{"compound": "Li2TeI6", "space_group": "R-3", "method": "r²SCAN+rVV10+SOC", "volume [Å³/atom]": 35}
{"compound": "tetragonal Al2CuSc3", "space_group": "P4/mmm, #123", "method": "PBEsol", "volume [Å³/atom]": 18}
{"compound": "V3Co5", "space_group": "Cmmm", "method": "PET-OMat-S (machine-learned potential)", "volume [Å³/atom]": 11}
{"compound": "tetragonal In2AgNaTe4", "space_group": "I-42m, #121", "method": "r²SCAN+rVV10", "volume [Å³/atom]": 35}